Calculated properties

The (130) surface of Hf3GaO [Cmcm] was studied in r2SCAN meta-GGA, where its electron work function equals 4.0 eV.